Calculated properties

crystal, symmetry, case, method, remark, result
Ga5AlP3N3, P3m1, -, PBEsol, -, volume 16 Å³/atom
hexagonal LiTaO2, P63/mmc, -, r2SCAN, -, formation energy per atom -2.6 eV atom⁻¹
hexagonal KBeAs, P-6m2, lattice fixed to that of KBeP, r2SCAN, -, wavenumber of the lowest-lying optical phonon at the Brillouin zone centre (negative if imaginary) 119.2 cm-1
tetragonal K2PtF4Cl2, I4/mmm, -, TPSS, doubtful: it includes the strain energy of another functional's geometry, formation energy per atom -1.8 eV atom⁻¹
tetragonal Y2Zn, I4/mcm, -, TM, -, computed bandgap energy 0.0 eV
tetragonal ordered Ga0.75Al0.25P, P-4m2, -1.5% biaxial strain parallel to (001), PBEsol, -, elastic strain energy 4.294 meV per atom; avg. in-plane stress (+ = tension) -2.167 GPa
BeHg4Se5, I-4, -, PBEsol, -, wavenumber of the lowest-lying optical phonon at the Brillouin zone centre (negative if imaginary) 26.32 cm-1
CrB-type ScSi, -, -, r2SCAN, -, DOS within ~0.2 eV of EF 0.481 states/eV per atom; mean Fermi speed 4.522 10⁵ m/s; isotropically averaged Drude plasma energy 4.000 eV; ρ × λ (directional average) 15.07 10⁻¹⁶ Ω m²
tetragonal AuB, P4/nmm, -, TM, -, DOS within ~0.2 eV of EF 0.340 states/eV per atom; mean Fermi speed 6.286 10⁵ m/s
trigonal Cd5ZnS6, P3m1, -, HSE06, -, computed smallest direct gap 2.189 eV
PdNiGe, P4/nmm, -1% uniaxial strain along [001], r2SCAN, -, ⟨ε⊥⟩ 0.363 %
cubic Mn3Pb, Fm-3m, -, vdW-DF-cx, not the ground state, DOS within ~0.2 eV of EF 1.391 states/eV per atom; mean Fermi speed 2.145 10⁵ m/s; electron spin polarization in an energy window around EF -56.12 %; maximum site-projected spin moment 3.536 Bohr magnetons
tetragonal Ti4WIr3, I4/mmm, -, PBEsol, -, K0 240 GPa
PdGa2, Fm-3m, -, r2SCAN, -, volume 17 Å³/atom
triclinic B6AsP3Sb2, P1, -, HSE06, -, computed bandgap energy 1.3 eV
rhombohedral KNa2Au3SbP, R3m, +1.6% biaxial strain parallel to (0001), r2SCAN, -, (0001) out-of-plane strain -1.256 %
HfSn3S3Se5, P3m1, +1% uniaxial strain along [11-20], rVV10, -, computed bandgap energy 0.4 eV
trigonal Ca2Cu3, P-3m1, -, PET-MAD-S 1.6 (machine-learned potential), -, wavenumber of the lowest-lying optical phonon at the Brillouin zone centre (negative if imaginary) 88.04 cm-1
trigonal ordered InSn0.5Ge0.5Te3, P31m, -, BEEF-vdW, doubtful: the gap is so narrow that the bands may be inverted, average electron effective mass 0.07 m_0
monoclinic Y2Co2RhSn, C2/m, -, r2SCAN, doubtful: it relaxed to a cell whose proportions differ from the given one's by over 8%; without LO-TO splitting, highest-frequency Γ mode without LO–TO splitting 251 cm-1
B2 PdAl, -, strained +2.25% in shear between [110] and [001], MACE-MPA-0 (machine-learned potential), without LO-TO splitting, highest-frequency Γ mode without LO–TO splitting 226 cm-1
triclinic CaThIBr5, P1, -, r2SCAN+D3(BJ), doubtful, hole effective mass (harmonic mean over directions) 3.397 m_0
monoclinic MnVCo6In4, C2/m, -, PBEsol, -, DOS within ~0.4 eV of EF 0.753 states/eV per atom; electron spin polarization in an energy window around EF 2.47 %; polycrystalline shear modulus in the Voigt-Reuss-Hill approximation 66.48 GPa; Young's modulus E in the Hill approximation 175.7 GPa; maximum site-projected spin moment 3.000 Bohr magnetons; polycrystalline Poisson's ratio ν (Hill average) 0.322
orthorhombic ordered Mg0.25Cd0.75Se0.25Te0.75, Pmm2, uniaxial strain ε = -2% along [010], PET-MAD-S 1.6 (machine-learned potential), -, volume 33 Å³/atom